Computed values

We ran DFT-PBEsol on tantalum pentoxide(010) (Cmmm) (t_film = 19.5 Å) and found that its mean nearest-neighbor separation is 1.931 Å, its film thickness (nucleus to nucleus) is 17.52 Å and its minimum distance between any two atoms is 1.880 Å.
We ran DFT-PBE on the (100) surface of TiNbO4 (I-4m2) (5.9 Å film) and found that its mean nearest-neighbor separation is 1.910 Å, its film thickness (nucleus to nucleus) is 4.785 Å and its minimum distance between any two atoms is 1.809 Å.